PET-OMat-S+D3(BJ) (machine-learned potential) run on ordered In0.75Ga0.25P0.75As0.25 (Pmm2, No. 25), -2.4% biaxial strain in the (001) plane finished: elastic strain energy = 8.175 meV atom⁻¹, mean in-plane normal stress in the tension-positive convention = -2.276 GPa
MACE-MPA-0 (machine-learned potential) run on CrInO3 (Pna2_1, No. 33), +2.4% biaxial strain in the (100) plane, other dimensions held finished: elastic strain energy = 14.95 meV atom⁻¹, mean in-plane normal stress in the tension-positive convention = 8.536 GPa
BLYP run on AgInAsCl (P3m1), -1% biaxial strain in the (0001) plane finished: elastic strain energy = 1.419 meV atom⁻¹, mean in-plane normal stress in the tension-positive convention = -0.649 GPa
PBE+D3(BJ) run on Mo3TaS6Se2 (Imm2, No. 44), +2% uniaxial strain along [100] finished: elastic strain energy = 4.243 meV atom⁻¹, tension-positive uniaxial stress = 3.668 GPa
MACE-MPA-0 (machine-learned potential) run on CoMnZr2Se2 (R3m, No. 160), -3% biaxial strain in the (0001) plane finished: elastic strain energy = 15.13 meV atom⁻¹, mean in-plane normal stress in the tension-positive convention = -4.433 GPa
MACE-MPA-0 (machine-learned potential) run on antimony oxysulfide (Sb2OS2), ultrathin sheet, +2.4% uniaxial strain in its plane, at right angles to a shortest lattice vector finished: elastic strain energy = 1.610 meV atom⁻¹, uniaxial stress (tension positive) = 0.500 N/m
PBE run on Ni6Y3Si2 (Im-3m, No. 229), +2.4% uniaxial strain along [111] finished: elastic strain energy = 4.841 meV atom⁻¹
PET-OMat-S (machine-learned potential) run on ordered Mn3Si0.5Sn0.5C (P4/mmm, No. 123), +2.4% biaxial strain in the (001) plane finished: elastic strain energy = 11.71 meV atom⁻¹, mean in-plane normal stress in the tension-positive convention = 6.027 GPa
MACE-MPA-0 (machine-learned potential) run on Co7Fe (Cmm2, No. 35), -2% uniaxial strain along [010] finished: elastic strain energy = 4.396 meV atom⁻¹, tension-positive uniaxial stress = -6.442 GPa
r2SCAN run on Hf2CN (R-3m, No. 166), +3% biaxial strain in the (11-20) plane (remark: doubtful) finished: elastic strain energy = 37.45 meV atom⁻¹
PET-MAD-S 1.6 (machine-learned potential) run on YIn3Sc4N8 (Pm, No. 6), +0.8% biaxial strain in the (001) plane finished: elastic strain energy = 2.044 meV atom⁻¹, mean in-plane normal stress in the tension-positive convention = 3.313 GPa
PET-MAD-S 1.6 (machine-learned potential) run on PbSc3C (Pm-3m, No. 221), +1.5% biaxial strain in the (001) plane finished: elastic strain energy = 5.641 meV atom⁻¹, mean in-plane normal stress in the tension-positive convention = 3.050 GPa